Computed values

| crystal | symmetry | system | functional | remark | result |
|---|---|---|---|---|---|
| RbAsS₂ | Cc | ε_biax = -1% in the (010) plane | r2SCAN meta-GGA | - | maximum first-shell bond length around rubidium 3.631 Å; relative change in the (010) interplanar spacing 0.549 % |
| Li4Cl3Br | Pm-3m | -1.2% biaxial strain in the (001) plane | GGA-PBEsol | without LO-TO splitting | ω_max(Γ) 327 cm^-1 |
| Au₂BeI₃Br | Cm | - | mTASK | - | theoretical VBM–CBM gap 2.02 eV |
| Ga3AlAs2Sb2 | R3m | +2% uniaxial strain along [1-100], other dimensions held | MACE-MPA-0 (machine-learned potential) | - | energy difference ΔE with respect to the unstrained lattice 2.978 meV atom⁻¹; uniaxial normal stress (compression negative) 1.757 GPa |
| GeSiC | P3m1 | at 9 GPa | r²SCAN+SOC | - | density of states within about 0.2 eV of the Fermi energy 0.174 states/eV per atom |
| In₂Hg₂Cu₂Te₃S₃ | P1 | - | r2SCAN meta-GGA | - | crystallographic density D_x 6.303 g/cm³; mean nearest-neighbor separation 2.449 Å; lattice parameter a 7.339 Å; unit-cell edge length b 7.374 Å; lattice constant c 7.377 Å; average distance d_avg from Te to the 4 nearest atoms 2.698 Å |
| D022 Ni₃Ta | - | -3.6% biaxial strain parallel to (001), zero out-of-plane strain | GGA-PBEsol | without LO-TO splitting | ω_max(Γ) 302 cm^-1 |
| Sn₂PtFeNb₂ | I4̄2d | ε_biax = -3% in the (100) plane | GGA-PBEsol | - | energy difference ΔE with respect to the unstrained lattice 31.11 meV atom⁻¹; average in-plane normal stress (+ tensile, − compressive) -9.143 GPa |
| SnTiHf₂C₄ | P3m1 | - | r2SCAN meta-GGA | - | crystallographic density D_x 7.846 g/cm³; mean nearest-neighbor separation 2.107 Å; lattice parameter a 3.575 Å; lattice constant c 10.93 Å; average nearest-neighbor distance at the 4-coordinate Sn site 2.210 Å |
| PdCoP | P4/nmm | - | DFT-LDA | - | density of states within about 0.2 eV of the Fermi energy 0.234 states/eV per atom |
| Ga₄PAs₃ | Amm2 | - | PET-OMat-S (machine-learned potential) | - | mean κ_lat (T = 300 K) 26.12 W/m-K; direction-averaged lattice contribution to the thermal conductivity at 300 K with every element isotopically pure 26.55 W/m-K |
| PtS | P42/mmc | - | r2SCAN meta-GGA | without LO-TO splitting | ω_max(Γ) 474 cm^-1 |
| Zn₂Cd₃Se₃STe | Cm | - | r2SCAN meta-GGA | - | enthalpy of formation -0.74 eV/atom |
| K3Sc3Se2STe3 | Cm | - | PET-MAD-S 1.6 (machine-learned potential) | - | K_0 38 GPa |
| tetragonal scheelite VBiO₄ | I4₁/a | - | PBEsol+U | - | theoretical minimum direct band gap 2.212 eV |
| SnCdAg₂Se₄ | I4̄2m | ε_biax = +1.5% in the (110) plane | r2SCAN meta-GGA | without LO-TO splitting | ω_max(Γ) 224 cm^-1 |